DFT results

chlorine incorporated in place of oxygen in an amorphous InGaZnO$_4$ network quenched at 270 kelvin per picosecond, originally four-coordinate O site, 1.84 Å to Ga, 2.05 Å to Zn, 2.14 Å to In, 2.18 Å to Zn, Fermi level at the bottom of the conduction band, ½Cl$_2$ and ½O$_2$ as references by r2SCAN (remark: a learned potential made the glass; not checked against measurements; one site in one model; in a larger cell the conduction band may take its electrons) -> charged-state formation energy (q = -1) 3.70 eV